DFT results

## fluorinated monoclinic HfO2(-111) with a surface F density of 18.3 × 10¹⁴ cm⁻², surface Hf atom (bonded to 7 O and F; 5.5 Å below the adsorbate-free surface's top heavy atom) beside intact adsorbed AlMe3, θ = 0.76 nm⁻²
PBEsol ΔSCF on r2SCAN+rVV10 geometries results
remark: its lab check passed, but had no case like this; the surface is metastable, as it has a lower form; partly dissociated, with a bond stretched by over 18%; its calibration, in a metal, may not carry over; at best metastable, as a reacted form is lower; a bond of the surface opens; less sure for a transition metal in a compound
Hf 4f7/2 binding energy (referenced to the vacuum level of the adsorbate-free surface, calibrated to one measured line): 23.32 eV